Calculations on BaHgS2 (Pmc21, orthorhombic) with r2SCAN+rVV10 yield a calculated least direct gap with spin-orbit coupling of 1.47 eV.

Calculations on CmSb3S6 (P21/m, monoclinic) with r2SCAN+rVV10 yield a net moment of 0.00 μB per formula unit.

Calculations on La2IrZn3 (Cm) with DFT (r2SCAN) yield a plasma frequency of 3.28 eV, a rms Fermi velocity of 3.95 ×10⁵ m/s, a resistivity times mean free path of 19.4 ×10⁻¹⁶ Ω m², a lowest plasma frequency of 2.66 eV, a highest plasma frequency of 4.08 eV and a resistivity times mean free path along best axis of 13.9 ×10⁻¹⁶ Ω m².

With r2SCAN+rVV10, we obtain for Pd4SnSb12 (Im-3, cubic) a shear modulus of 25.4 GPa, a Young's modulus of 69.1 GPa, a Poisson ratio of 0.36, a density of 7.79 g/cm³, a hydrostatic bulk modulus of 82.4 GPa and a universal anisotropy index of 0.51.

With DFT (r2SCAN), we obtain for La2Pd3Al (P63/mmc, hexagonal) an absorption of a small sphere in water (400 to 700 nm) of 17 μm²/μm³ and an absorption of a small sphere in water (700 to 1350 nm) of 4.6 μm²/μm³.

Calculations on Sr2TmTaO6 (P21/c, monoclinic) with DFT (r2SCAN) yield an elastic constant (C11) of 259 GPa, an elastic constant (C12) of 118 GPa, an elastic constant (C13) of 96.6 GPa, an elastic constant (C22) of 262 GPa, an elastic constant (C23) of 85.2 GPa and an elastic constant (C33) of 287 GPa.

Calculations on K2MnGeTe4 (I-42m) with hybrid DFT (HSE06) yield a calculated least direct gap of 1.42 eV and a calculated band gap with spin-orbit coupling of 1.09 eV.

Calculations on Rb2SnW3O12 (C2, monoclinic) with DFT (r2SCAN) yield an electron density of states mass of 6.5 m_e, an effective density of conduction states at 300 K of 4.1e+20 per cm³, a distance to the next conduction band of 0.49 eV, a hole mass of 5.8 m_e, a hole density of states mass of 12 m_e and an effective density of valence states at 300 K of 1.1e+21 per cm³.

Calculations on BeBrCl (Ima2) with r2SCAN+rVV10 yield a hole mass (along a) of 3.4 m_e, a hole mass (along c) of 4.1 m_e and a hole mass (along b) of 18 m_e.

With DFT (r2SCAN), we obtain for Hf2TaPd (P4/mmm, tetragonal) an interband ε2 (3 eV) of 9.4 and an interband ε2 (5 eV) of 11.

With DFT (r2SCAN), we obtain for Rb2AmTe3O12 (R-3m, rhombohedral) a mean Bader basin volume (Rb) of 29.9 Å³, a mean Bader basin volume (Am) of 15.7 Å³, a mean Bader basin volume (Te) of 8.5 Å³ and a mean Bader basin volume (O) of 15.6 Å³.

With DFT (r2SCAN), we obtain for Ni2AuGa (P4/mmm, tetragonal) a states at the Fermi level of 0.33 per eV per atom.

Calculations on BaCaAu4Sn2 (R-3m) with DFT (r2SCAN) yield a quadrupole coupling size (Ca) of 0.633 MHz, a highest NQR line (Ca) of 0.136 MHz, a field gradient Vzz (Sn) of -2.08 ×10²¹ V/m² and a field gradient's asymmetry (Sn) of 0.00.

Calculations on ZnTi(BO3)2 (P21/c, monoclinic) with hybrid DFT (HSE06) yield a calculated band gap of 4.39 eV.

Calculations on GaAl5 (P-3m1, trigonal) with DFT (r2SCAN) yield a states at the Fermi level per eV per atom of its element (Ga 4s) of 0.14, a states at the Fermi level per eV per atom of its element (Ga 4p) of 0.23 and a states at the Fermi level per eV per atom of its element (Al 3p) of 0.24.

With DFT (r2SCAN), we obtain for Ba6La2Al4O15 (P2/c, monoclinic) a calculated band gap of 4.75 eV.

With DFT (r2SCAN), we obtain for Hf2Ni2Pt (P4/mbm, tetragonal) a nearest neighbours (Ni–Ni) of 2.41 Å, a nearest neighbours (Hf–Ni) of 2.53 Å and a nearest neighbours (Ni–Pt) of 2.72 Å.

Calculations on CuIn5Te8 (C2, monoclinic) with r2SCAN with spin–orbit coupling yield a valence split off energy of 0.46 eV, a valence spin splitting of 0.00 meV, a valence spin splitting coefficient α of 0.28 eV Å, a conduction spin splitting of 7 meV and a conduction spin splitting coefficient α of 0.46 eV Å.

Calculations on Nb2SiC (P63/mmc, hexagonal) with DFT (r2SCAN) yield an absorption of a small sphere in water (400 to 700 nm) of 12 μm²/μm³ and an absorption of a small sphere in water (700 to 1350 nm) of 4.1 μm²/μm³.

Calculations on Sr3Sn2Bi4 (C2/c, monoclinic) with r2SCAN+rVV10 yield a resistivity times mean free path along worst axis of 560 ×10⁻¹⁶ Ω m².

Calculations on Gd2RuOsP2O2 (P-4m2, tetragonal) with DFT (r2SCAN) yield a largest spin moment within a sphere of 6.85 μB, a mean spin splitting in the top 1 eV of filled states of 0.003 eV, a mean spin splitting in the bottom 1 eV of empty states of 0.009 eV and a best other order less best altermagnet of 0.7 meV per magnetic atom.

With hybrid DFT (HSE06), we obtain for Sc6SiS5 (C2/m, monoclinic) a calculated band gap of 0.00 eV.

Calculations on CoPdO4 (P21/c, monoclinic) with r2SCAN+U yield a magnetisation of 0.21 T and a spin polarisation at Fermi level of -100 %.

With hybrid DFT (HSE06), we obtain for NiPO4 (P21/c) a calculated band gap of 3.03 eV.

With DFT (r2SCAN), we obtain for SrPt2SbAs (P4/nmm, tetragonal) a reflectance (450 nm) of 33 %, a reflectance (550 nm) of 52 %, a reflectance (633 nm) of 56 % and a reflectance (650 nm) of 59 %.

Calculations on CoPt5 (C2/m) with DFT (r2SCAN) yield a site moments (Co) of 2.31 μB.

Calculations on La2HfPt4Ge3 (P-4m2) with DFT (r2SCAN) yield an interband ε2 (0.5 eV) of 80, an interband ε2 (0.75 eV) of 42, an interband ε2 (1 eV) of 22, an interband ε2 (1.25 eV) of 16, an interband ε2 (1.5 eV) of 14 and an interband ε2 (2 eV) of 13.

Calculations on LaMgFe2O6 (P1) with r2SCAN+U yield a mean Bader basin volume (La) of 16.9 Å³, a mean Bader basin volume (Mg) of 5.2 Å³, a mean Bader basin volume (Fe) of 7.1 Å³ and a mean Bader basin volume (O) of 12.4 Å³.

With DFT (r2SCAN), we obtain for Mg4Pt5Al (P4/mmm, tetragonal) a unscreened plasma energy of free electrons of 6.02 eV, a least unscreened plasma energy over polarisations of 5.96 eV, a lowest plasmon of 17.87 eV, a plasmonic quality −ε1/ε2 at 633 nm of 0.55, a sunlight absorbed by an opaque piece of 32 % and a daylight through a 10 nm film of 28 %.

Calculations on Ti3Bi (P21/m) with DFT (r2SCAN) yield a volume of 18.9 Å³/atom.

Calculations on MgPd2Bi (P4/mmm, tetragonal) with DFT (r2SCAN) yield a mean Bader basin volume (Mg) of 5.8 Å³, a mean Bader basin volume (Pd) of 22.7 Å³ and a mean Bader basin volume (Bi) of 22.7 Å³.

With DFT (r2SCAN), we obtain for Cu8Al2Ge (C2/m) an absorption of a small sphere in water (400 to 700 nm) of 20 μm²/μm³ and an absorption of a small sphere in water (700 to 1350 nm) of 2.9 μm²/μm³.